Computed values

## K2Na2HgAs2(0001) in R-3m, 9.4 Å film
HSE06 results
ionisation energy: 2.41 eV

## Ba4SSe3(11-20) in R-3m, 4.6 Å film
SOGGA results
ionisation energy: 4.21 eV

## YAgS2, (001) surface slab, about 12 Å thick (on the ordered crystal's own axes), with Te for the outermost S
r2SCAN results
ionisation energy: 5.78 eV

## Ba2SiO2S2(010) in P21/m, 9.1 Å film
r2SCAN results
ionisation energy: 5.69 eV

## InGaTe3(001) in P21/c, 11.0 Å film
MS1 results
ionisation energy: 5.26 eV

## GeO2(100) in C2/m, 13.7 Å film
LDA results
ionisation energy: 8.70 eV

## fergusonite LaNbO4(110) in C2/c, 14.6 Å film
TPSS results
ionisation energy: 5.23 eV

## Al2SSe2 in Imm2, (110) surface, 10.8 Å film
SCAN results
ionisation energy: 6.64 eV